Calculated properties

Crystal	Symmetry	Case	Method	Remark	Result
InGaZnO4 (IGZO)	P2/m	Vac_Ga–Sn_Ga center, Ga and Zn ordered in rows, charge -1, spin 1/2, about C1 symmetry, nucleus: Zn with 4 O at 1.96 to 1.99 Å, 1.99 Å from the atom with the most spin	r²SCAN on HSE06 geometries	this charge is never the stable one; the isotropic part lacks core polarization	isotropic hyperfine coupling constant of ⁶⁷Zn -16.9 MHz; axial hyperfine parameter b(⁶⁷Zn) (where A∥ = a + 2b) -2.20 MHz
amorphous gallium zinc oxide with an atomic Ga:Zn ratio of 1:1	-	O atom (bonded to 2 Ga and 2 Zn; 3.96 Å from the defect) at interstitial H (charge -1; as a hydroxyl; nearest metals Ga at 2.5 Å, Ga at 2.5 Å, Zn at 2.5 Å, Zn at 2.6 Å and Zn at 2.8 Å)	HSE06 on r²SCAN geometries	such values missed their lab check; a learned potential made the glass; metals trap two of the electrons, and in HSE06 such forms are almost never as stable as charge +1	nuclear quadrupole coupling constant C_Q of ¹⁷O 2.25 MHz
Σ13 (111) twist grain boundary in fcc Ir	-	-	PBEsol with spin–orbit coupling + Landauer transport	the same calculation in r2SCAN missed its lab check	resistance-area product 0.457 fΩ m²; mean electron reflection probability 45.3 %; Landauer–Büttiker conductance per unit area 0.9924 ×10¹⁵ S/m²
Ru(0001), with a quarter layer of O in hcp hollows (2×2)	-	O atom (bonded to C, and to 2 Ru of the surface) of intact adsorbed HCHO, coverage 0.99 per nm²	RPBE ΔSCF on r²SCAN+rVV10 geometries	not checked against measurements	O 1s core-level shift (CLS) from O bound to C in gas-phase HCHO after conversion to the vacuum scale by adding the adsorbate-free surface's work function -3.82 eV
tetragonal (P42/nmc) HfO2	-	clamped to the polar phase's (101) plane at +3% biaxial strain, in its own lowest orientation	LDA	not checked against measurements; the tetragonal cell is distorted, and is tetragonal only on average	smallest pseudocubic lattice constant 4.997 Å; intermediate pseudo-cubic cell parameter 5.127 Å; long-axis lattice parameter of the pseudocubic cell 5.128 Å
fcc nickel	-	Vac_Ni–Cu_Ni center, in the lowest-lying minimum on its diffusion path	RPBE	a rival form or path lies close; this method missed its lab check	Ω_rel -2.7 Å³
the aqueous cleavage of the Si-N bond of Si(NH2)2F-NH2 (a cluster model of silicon nitride) by OH⁻	-	3 further explicit waters, etchant at 1 mol/L, associative path	ωB97M-V/C-PCM//B3LYP-D4	this method missed its lab check; ωB97M-V's Si-N barriers are far below those from measured etch rates	activation free energy at 25 °C (largest rise from the reactants or any earlier minimum) 69.7 kJ mol⁻¹; log10 of the Eyring rate constant per bond (s⁻¹) at 25 °C and 1 M etchant 0.6
rhombohedral perovskite LAO	-	N_i center, in the lowest-lying minimum on its diffusion path	r2SCAN	rough, as the host's stress is far from linear; a rival form or path lies close; not checked against measurements	relaxation volume ΔV_rel of the -1 charge state, Fermi energy at the valence band edge 15.7 Å³; defect relaxation volume in charge state -1 at EF = E_CBM 16.6 Å³
the aqueous cleavage of the Si-Sn bond of SiH3-SnH3 (a cluster model of SiGeSn) by F⁻	-	3 further explicit waters, etchant at 1 mol/L, associative path	r²SCAN-D4/SMD//B3LYP-D4	this method missed its lab check	ΔGRC relative to isolated reactants (T = 25 °C) 31.5 kJ mol⁻¹; ΔG‡(TS1) vs. separated reactants (Si–F formation, 25 °C) 54.5 kJ mol⁻¹; ΔG of the first intermediate (adduct) vs. separated reactants at 25 °C 27.9 kJ mol⁻¹; ΔG(IM2) relative to isolated reactants (bond cleaved, new group on central atom, T = 25 °C) 20.9 kJ mol⁻¹; ΔG(INT3) vs. separated reactants (bond broken, new group on the center, 25 °C) 19.8 kJ mol⁻¹; TS4 Gibbs energy ΔG referenced to the separate reactants at 25 °C (transfer of hydrogen) 52.1 kJ mol⁻¹
methylated amorphous SiO2 with 2.8 Si-CH3/nm² and 1.4 OH/nm² (model of SiOCH)	-	reaction O-H* + MoCl5 → O-MoCl4* + HCl at a full inhibitor layer of bis(dimethylamino)dimethylsilane (bound by SiMe2(NMe2)2 + H* → SiC4H12N* + C2H7N; 0.7 per nm²), 1.45 nm² surface unit cell, gas-phase pressure of 10 Pa	transition-state theory on rev-vdW-DF2//r²SCAN+rVV10	not checked against measurements; its electronic state is in doubt; one patch of a glass that a learned potential made; the adsorbed precursor is ionized, so this holds only at about one per cell; the slab may have a lower form; with estimated vibrations	base-10 logarithm of the per-site net rate in s⁻¹ at 250 °C, assuming no competing reactions -15.4; base-10 logarithm of the per-site net rate in s⁻¹ at 400 °C, assuming no competing reactions -12.2; base-10 logarithm of the per-site net rate in s⁻¹ at 550 °C, assuming no competing reactions -10.1
amorphous InGaZnO_x (In/Ga/Zn molar ratio 10/1/1)	-	O atom (bonded to 3 In at 2.10 to 2.20 Å), defect-free quenched configuration #4	r²SCAN with semicore states	such values missed their lab check; a learned potential made the glass	nuclear quadrupole coupling constant C_Q of ¹⁷O 5.22 MHz
c-silicon	-	O_i–H_i center, charge -1, atom: Si with 4 Si at 2.32 to 2.35 Å and 1 O at 2.99 Å, 2.7 Å from the defect	HSE06 ΔSCF on r²SCAN geometries	such values missed their lab check; one k-point can split like atoms by about 0.3 eV; the frozen core may make Si's shifts 10 to 20% too large	Si 2p core-level binding energy shift from the defect-free crystal -0.79 eV
N_Se in free-standing puckered monolayer SnSe	-	-	HSE06	a lower bound, as the guest's own compounds aren't counted; not checked against measurements	energy of formation when neutral, tin-rich, taking nitrogen from N2 gas 2.12 eV; energy of formation when neutral, selenium-rich, taking nitrogen from N2 gas 2.91 eV
polar orthorhombic (Pca21) HfO2 with Ce on 37.5% of the cation sites	-	fully relaxed, one Hf20Ce12O64 special quasirandom structure (SQS), single-domain, x_1 along the long axis and x_3 along P, with P referenced to fluorite	r²SCAN+rVV10	not checked against measurements; the polar phase is strongly distorted; functionals disagree widely	e33 0.87 C/m²
the aqueous cleavage of the Si-H bond of Si(OH)F2-H by water	-	3 further explicit waters, in pure water, associative path	ωB97M-V/SMD//B3LYP-D4	this method missed its lab check	activation free energy at 25 °C (largest rise from the reactants or any earlier minimum) 77.3 kJ mol⁻¹; log10(k_Eyring/s⁻¹) per bond at 25 °C in pure water -0.7
BN	F-43m	Si on N's site at the coherent twin boundary on (111), a rotation twin, charge -1	PBEsol on r²SCAN geometries	not checked against measurements	dopant segregation energy at the site closest to the fault plane, taken from the side of the polar fault with the lower dopant energy, negative values meaning segregation is favored -0.094 eV; minimum segregation energy over sites near the planar fault, for the side of the polar fault on which the defect has the lower energy, negative if bound to the fault -0.110 eV
gas-phase reaction AlH2(iBu) → AlH + isobutane	-	-	transition-state theory on ωB97M-V//PBE0-D3(BJ)	not checked against measurements	log10 k∞ (s⁻¹) at 200 °C -20.1; log10 k∞ (s⁻¹) at 300 °C -14.1; log10 k∞ (s⁻¹) at 400 °C -10.0
free-standing monolayer 1T-ZrS2	-	-	G0W0@r²SCAN	-	theoretical bandgap 2.77 eV
pair of neutral Si and Tl atoms in vacuum	-	lowest-energy electronic state found	scalar-relativistic r²SCAN	-	HOMO level at 2 Å separation -4.48 eV; HOMO level at 2.2 Å separation -4.70 eV; HOMO level at 2.4 Å separation -4.83 eV
[Bi(H2O)8]³⁺(aq) + Cl⁻(aq) ⇌ [BiCl(H2O)7]²⁺(aq) + H2O	-	-	DLPNO-CCSD(T)/CBS//B3LYP-D4 plus ωB97M-V/SMD solvation with no outer waters	the same calculation in ωB97M-V/SMD missed its lab check; the method's mean absolute error on like measurements is 9.5 log units	log stability constant (log₁₀ K) at 25 °C 14.6
clean TiN(100) surface	-	reaction RuCp2 → C10H9Ru* + H* (by C-H scission, with the H going to the surface's N; RuCp2 = bis(cyclopentadienyl)ruthenium) at a full inhibitor layer of butanal (bound by butanal → C4H7O* + ½ H2; 5.6 per nm²), less one molecule per cell,, 1.78 nm² surface unit cell, gas-phase pressure of 10 Pa	transition-state theory on r²SCAN+rVV10	not checked against measurements; a spectator ligand has slipped on or left its metal; an unconfirmed saddle; the product can fall back, so it assumes a further step that takes 1 s; with estimated vibrations	base-10 logarithm of the per-site net rate in s⁻¹ at 150 °C, assuming no competing reactions -45.2; base-10 logarithm of the per-site net rate in s⁻¹ at 250 °C, assuming no competing reactions -38.9; base-10 logarithm of the per-site net rate in s⁻¹ at 350 °C, assuming no competing reactions -34.6
4H-SiC	P63mc	Ir on Si's site, 4H polytype, hexagonal (h) Si site, charge +1	PBEsol (partly with r²SCAN force constants) + T-matrix	not checked against measurements; the defect's scattering is probably a little low; a weak resonance can come from the cell's size; from a small supercell, whose images affect the defect strongly; the force constants are rough	frequency of resonant phonon scattering 3.2 THz
clean Mo(110) vs. a-Si3N4, σ(NH2) = 4.3 nm⁻², σ(NH) = 4.3 nm⁻²	-	initial uptake of Mo(CO)6 after the inhibitor 2,2,6,6-tetramethyl-3,5-heptanedione (enol) (100 Pa; a layer with a one-molecule gap in each cell wherever it stays), precursor pressure of 10 Pa	transition-state theory on optB88-vdW//r²SCAN+rVV10 (no better than guessing on published processes)	r2SCAN+rVV10 missed its lab check on sticking probabilities; first steps on ideal surfaces, not a film's selectivity; one patch of a glass that a learned potential made; the slab has a lower form; this approach missed its lab check on selectivity; uptake on Mo(110) may be too high	log10 of the uptake rate ratio of Mo(110) to Si3N4 at 150 °C 9.7; log10 of the uptake rate ratio of Mo(110) to Si3N4 at 250 °C 8.7; log10 of the uptake rate ratio of Mo(110) to Si3N4 at 350 °C 8.0
one Ir atom on free-standing monolayer 1T-PtSe2 with one Se vacancy in the upper face	-	where it lands from below	r²SCAN+rVV10	the spin state depends on the k-mesh	m_Hirshfeld(Ir) 1.07 μ_B; net spin magnetization 3 μ_B
Mo (molybdenum)	Im-3m	vacancy-trapped argon	RPBE on rescaled r²SCAN geometries	not checked against measurements	log10 of the vacancy concentration per host atom required to trap 50% of the Ar at 100 °C -98.3; log10 of the vacancy concentration per host atom required to trap 50% of the Ar at 400 °C -54.7; log10 of the vacancy concentration per host atom required to trap 50% of the Ar at 800 °C -34.5
the gas-phase reaction Si(CH3)3(N(CH3)2) + Si(NH2)(OSiH3)3 → Si(CH3)3(NHSi(OSiH3)3) + HN(CH3)2	-	second reactant: a molecular model of an amino group on oxide; surface modeled: silicon oxynitride	PW6B95-D3(BJ)//ωB97X-D3(BJ)	not checked against measurements	Δ‡H at 298 K (singlet PES, referenced to separated reactants) 99.1 kJ mol⁻¹
Mo-site W at the symmetric tilt grain boundary with (112) boundary plane and [1-10] tilt axis in C11b MoSi2	-	solute coverage of one atom per 0.82 nm²	PBEsol	not checked against measurements	free-surface minus interface segregation energy per solute atom (Rice-Wang, negative = embrittling), with the most stable site on either fracture surface 0.05 eV
Ta(CH3O)(NH)* → Ta(CH3OH)N* on the N-terminated ε-TaN(10-11) surface	-	-	rev-vdW-DF2	-	r(N···H) of the scissile bond in the transition structure 1.42 Å; O···H distance in the TS geometry (bond making) 1.17 Å; magnitude of the TS imaginary frequency with the slab atoms held fixed 1093 cm⁻¹; net adsorbate charge at the transition state from Bader analysis -0.01 e; E_ZPE(TS) − E_ZPE(IS) -0.11 eV
gas-phase EI fragmentation pathway CHFI + e⁻ → CFI + H⁺ + 2e⁻	-	-	ωB97M-V//ωB97X-D3(BJ)	not checked against measurements	Eth (thermochemical, 0 K) 16.78 eV
oxygen vacancy in TiN(001)/a-SiO2/TiN(001) stack with 1.7 extra O atoms per nm²	-	site in the amorphous SiO2 film with 2 Si bonds, 5.8 Å from the electrode's outermost plane at interface 1, 8.6×10¹³ cm⁻²	LAK	one site in one model; not checked against measurements	E_f at the electrode's EF (O2 molecule reference) 5.68 eV; scavenging energy to move this site's O into the electrode (negative if favourable), on an inner site of the electrode's N, which is pushed towards the interface or into it 3.49 eV; E_scav(O), this site → pre-existing V_N in the electrode (negative = exothermic) 1.16 eV; relocation energy of oxygen from this site to the nearest interface (negative if favorable) 1.69 eV
zinc-blende gallium arsenide	-	S_As center, q = +1, defect density 1×10²⁰ cm⁻³, without phonon-carrier scattering	r²SCAN + T-matrix and Boltzmann transport	this method missed its lab check on dopants that give free carriers; the defect's scattering is probably a little low	decrease in the lattice contribution to the thermal conductivity at 300 K 15 %; excess thermal resistivity at 300 K 4.0 m K/kW
a-Si3N4 with 4.3 NH2/nm² and 4.3 NH/nm²	-	reaction [C2H3O2]* + Ru(cymene)(chd) → [C2H3O2]Ru(cymene)* + chd (Ru(cymene)(chd) = (1,3-cyclohexadiene)(p-cymene)ruthenium) at a full inhibitor layer of acetic acid (bound by AcOH + NH2* → C2H3O2* + NH3; 4.3 per nm²), less one molecule per cell,, lateral cell area: 1.16 nm²	HSE06-D3(BJ)//r²SCAN+rVV10	not checked against measurements; its edge-sharing tetrahedra may be unusually reactive; one patch of a glass that a learned potential made; the slab has a lower form	overall reaction energy, separated reactants to separated products 1.41 eV